1. monoclinic zirconia (space group P2_1/c, monoclinic), interstitial H atom neighboring an interstitial H atom (H_i–H_i), charge -1, spin 1/2, about C1 symmetry, nucleus: Zr with 7 O at 2.06 to 2.28 Å, 3.32 Å from the atom with the most spin: DD-PBE0 on HSE06 geometries (remark: hardly checked against measurements for such a metal; this charge is never the stable one; much of the isotropic part may be the PAW potential's error; the isotropic part is numerically unsure by about 3 MHz; the orbital term is left out, and may be large; the isotropic part lacks core polarization) isotropic ⁹¹Zr hyperfine coupling a 7.21 MHz